{"compound": "orthorhombic CaAgZnSi₂", "space_group": "F222", "system": "I4̄m2 ordered phase", "method": "DFT (PBEsol)", "cell volume per atom [Å3/atom]": 18}
{"compound": "tetragonal BeMgGe₂As₄", "space_group": "I4̄2m", "method": "optPBE-vdW", "cell volume per atom [Å3/atom]": 23}
{"compound": "trigonal BeCd₅S₆", "space_group": "P3m1", "method": "HSE06 hybrid DFT", "cell volume per atom [Å3/atom]": 24}
{"compound": "orthorhombic Ca₂MgCo₂", "space_group": "Immm", "method": "BEEF-vdW", "cell volume per atom [Å3/atom]": 21}
{"compound": "MgGeAs2", "space_group": "I-42d", "method": "DFT (PBEsol)", "cell volume per atom [Å3/atom]": 25}
{"compound": "tetragonal Nb₂MoGa₂", "space_group": "P4/mbm", "method": "r2SCAN meta-GGA", "cell volume per atom [Å3/atom]": 16}
{"compound": "cubic Rb₂MgZnF₆", "space_group": "Fm3̄m", "method": "TPSSh", "cell volume per atom [Å3/atom]": 14}
{"compound": "trigonal TiNbNi₂Zn₂", "space_group": "P3̄m1", "system": "-1.5% (0001) biaxial strain", "method": "DFT (PBEsol)", "cell volume per atom [Å3/atom]": 13}